We ran the study of doping limits (r2SCAN, against HSE06's band edges) on CsTaN2 (I-42d, #122) and found that its n-type doping limit below the conduction band minimum is 0.15 eV.

When Ba2GaGeN (P21/m, #11) is calculated with the study of doping limits (r2SCAN+rVV10, against HSE06's band edges), the n-type doping limit below the conduction band minimum is -0.76 eV and the p-type dopability limit above the valence band edge is -0.39 eV.